We ran PBEsol on HSE06 geometries on Sr on Hf's site in monoclinic HfO2 (P21/c) (charge -1, spin 1/2, about C1 symmetry, nucleus: Sr with 7 O at 2.28 to 2.48 Å, part of the defect, 2.38 Å from the atom with the most spin) (remark: this charge is never the stable one) and found that its nuclear quadrupole coupling constant of ⁸⁷Sr is 74.6 MHz and its atomic spin population (Voronoi partitioning) is 0.018 electrons.

When Mg incorporated on the Ti sublattice paired with a vacant O site (MgTi–VO) in antiferrodistortive strontium titanium oxide (charge +1, spin 1/2, on the O site with 4 Sr and 2 Ti at a mean 2.49 Å, about C1 symmetry, nucleus: Sr with 11 O at 2.60 to 2.84 Å, 2.6 Å from the atom with the most spin) is calculated with HSE06 (remark: this charge is never the stable one; some of the distortion may be the host's own), the nuclear quadrupole coupling constant of ⁸⁷Sr is -28.8 MHz, the EFG asymmetry parameter η is 0.48, the atomic spin population (Voronoi partitioning) is -0.005 electrons, the atomic s spin population ρs (PAW sphere) is -0.004 electrons and the d-projected spin magnetization within the atom's PAW sphere is -0.003 electrons.